First-principles data

Task: estimate the PBE0-D3(BJ) result for the gas-phase reaction Ru(vtms)(CO)4 → Ru(vtms)(CO)3 + CO (vtms: vinyltrimethylsilane) (remark: this method missed its lab check).
Answer: enthalpy of bond dissociation at 298 K 132.3 kJ mol⁻¹ and ΔS_rxn at 298 K and 1 bar 145 J/(mol K)

Q: What does r2SCAN+rVV10 give for a surface Si atom (bonded to 3 O, and to F of the adsorbate; 2.3 Å below the adsorbate-free surface's top heavy atom) beside reacted WF6 (split into CH3F5W (with CH3 from the slab, with no bond to the surface) and F (on Si)) on α-cristobalite SiO₂(101) surface with 4.9 Si-CH₃ groups per nm² (coverage = 0.61/nm2) (remark: other products may be lower)?
A: The silicon–oxygen bond length is 1.60 Å and the silicon–fluorine bond distance to the adsorbate is 1.60 Å.

Task: estimate the rev-vdW-DF2 result for an ordered monolayer of the thiol C4H10S (R-SH → RS* + ½ H2, R = butyl) on bare Ru(0001) (5.29 molecules per nm², 1 per cell).
Answer: number of gauche defects in the tails 0 per cell, average number of bonds formed with the substrate 3 per molecule and mean d(S_mol–Ru_surf) 2.34 Å

Q: What does rev-vdW-DF2 give for CH₃O* → CH₃* + O* on the Si-terminated Mo₃Si(110) surface?
A: The d(C–O) at the transition state for the bond being cleaved is 2.06 Å, the abs(ν_imag) at the TS, rigid slab is 438 cm^-1, the q_ads(TS), net Bader charge is -1.11 e and the ZPE correction to the forward barrier is -0.12 eV.

Q: What does rev-vdW-DF2 on r2SCAN+rVV10 geometries give for one W atom on free-standing single-layer trigonal-prismatic (1H) MoS₂ with one top-face S vacancy, at 4% biaxial tensile strain (remark: not checked against measurements)?
A: The through-sheet diffusion barrier from above, starting at the landing site is 2.12 eV and the penetration barrier from below, relative to the landing site is 2.12 eV.

Q: What does r2SCAN+rVV10 give for a freestanding HfO₂ membrane with (1̄01) faces and 8 cation layers, derived from the monoclinic P21/c polymorph (each face with 3 O exchanged for NH per 35 Å²) (remark: not checked against measurements)?
A: The surface energy γ (mean of both faces, relative to the crystal and free NH3 and H2O at 0 K) is 3.20 J m-2, the E_rel w.r.t. bulk monoclinic P21/c, NH₃(g) and H₂O(g) at 0 K is 865.0 meV per cation and the ΔE_rxn of the bare slab with NH₃, evolving H₂O, per O exchanged for NH (negative if exothermic) is 0.971 eV.

Q: What does r2SCAN ΔSCF on r2SCAN+rVV10 geometries give for a Si atom (in F3Si; bonded to 3 F, and to N of the surface) of reacted SiF4 (split into F3Si (on Al and N) and F (on Al)) on bare, unpassivated (101̄0) AlN (coverage = 1.08/nm2) (remark: not checked against measurements; other products may be lower)?
A: The ΔEB(Si 2p3/2) relative to Si bound to 4 F in SiF₄(g) is -2.80 eV, the Si 2p3/2 initial-state shift vs. Si bound to 4 F in SiF₄(g) is -0.65 eV and the core-hole screening part of the Si 2p3/2 CLS relative to Si coordinated to 4 F in an isolated SiF₄ molecule is -2.15 eV.

Q: What does RPBE//rev-vdW-DF2 give for the reaction CHCCHCHCCH* → CHCCHCHCC* + H* on Mo(111) (remark: not checked against measurements)?
A: The ΔE of reaction with adsorbates at infinite separation is -0.29 eV.